Simulation summary

Bi1 Cs1 (#152); PBE; mean atomic volume: 56 Å³ per atom
As1 Br6 Cs1 (#148); r2SCAN; mean atomic volume: 34 Å³ per atom
lead metaantimonate (#162); HSE06; net magnetic moment μ: 0.0 μB per atom
MgInGaTe4 (I-4); r²SCAN+rVV10; formation energy from the elements: -0.6 eV atom⁻¹
Rb2CuVSe4 (Fddd); r²SCAN+rVV10; formation energy from the elements: -1.1 eV atom⁻¹
Ba2Rh2Ir2B (Imm2); r2SCAN; net magnetic moment μ: 0.0 μB per atom
Bi3O2S3 (I4/mmm); r²SCAN+rVV10; mass per unit volume: 7.63 g/cc; energy above the convex hull of competing phases: 31 meV atom⁻¹; cohesive energy per atom: 3.66 eV atom⁻¹
CuMn2O4 (I41/amd); r²SCAN+U; max. atomic moment: 3.33 μB; volume magnetization μ0M: 1.10 T; unsigned degree of spin polarisation at EF: 100 %; energy gain of the FM state over the most stable alternative spin configuration: 63 meV per magnetic atom
Co2 Na1 O4 (#11); PBEsol; mean atomic volume: 11 Å³ per atom
S1 Se3 Th2 (#31); r²SCAN+rVV10; net magnetic moment μ: 0.0 μB per atom
F6 Hg2 Na1 Ti1 (#2), element: Ti; harmonic phonons (PBEsol, with r²SCAN+U's Born charges); softest optical mode frequency at q = 0 in GGA-PBEsol (negative if unstable): 27 cm-1; PBEsol maximum zone-center phonon frequency without the nonanalytic term: 689 cm-1; PBEsol-calculated frequency of the lowest-lying cell-doubling phonon (negative for an unstable mode): 12 cm-1; most negative imaginary-mode wavenumber calculated with the PBEsol functional (0 if none): 0 cm-1; upper edge of the PBEsol phonon spectrum: 743 cm-1; average phonon wavenumber in GGA-PBEsol: 228 cm-1
tungsten trifluoride (#204); r²SCAN+U; formation energy from the elements: -2.5 eV atom⁻¹
zirconium monochloride (#166); rev-vdW-DF2; mass per unit volume: 4.68 g/cc; energy above the convex hull of competing phases: -32 meV atom⁻¹; density of states at the Fermi level: 0.27 per eV per atom
Cu1 Ga1 Ni2 (#225); r2SCAN; formation energy from the elements: -0.2 eV atom⁻¹
Au1 La2 Tl1 (#123); r2SCAN; formation energy from the elements: -0.7 eV atom⁻¹
ZnAl2C2 (R-3m); r2SCAN; mean atomic volume: 13 Å³ per atom
Cl2 Mn1 O1 Rb1 (#140); r²SCAN+U; calculated band gap: 0.9 eV
rhombohedral lanthanum ferrite, element: Fe; r2SCAN; ⁵⁷Fe ΔδIS (max − min over sites): 0.00 mm/s; iron-57 quadrupolar splitting (QS): 0.19 mm/s
NaLu2AuO4 (P-3m1); DD-r²SCANH with spin-orbit coupling; DD-r²SCANH Eg(min. direct) − Eg(fundamental): 0.00 eV
Fe3 Li4 Ni1 O8 (#5); r2SCAN; max. atomic moment: 3.76 μB; volume magnetization μ0M: 0.00 T; energy gain of the FM state over the most stable alternative spin configuration: -120 meV per magnetic atom
Ag2 F4 Mn1 O1 (#83); r²SCAN+U; mean atomic volume: 14 Å³ per atom
Li2 Ni1 O4 Pt1 (#74); r²SCAN+U; formation energy from the elements: -1.5 eV atom⁻¹
In1 La1 Pt2 Y1 (#136); r2SCAN; mass per unit volume: 10.42 g/cc; cohesive energy per atom: 5.53 eV atom⁻¹; density of states at the Fermi level: 0.66 per eV per atom
Cs1 F3 O3 Os1 (#146); r²SCAN+rVV10; net magnetic moment μ: 0.0 μB per atom